- TiN (space group Fm-3m), on the lattice of ZrN: PBEsol (remark: without LO-TO splitting) highest phonon wavenumber at q = 0 (without LO–TO splitting) 269 cm^-1
- hexagonal CdCsBr₃: r2SCAN (remark: without LO-TO splitting) highest phonon wavenumber at q = 0 (without LO–TO splitting) 180 cm^-1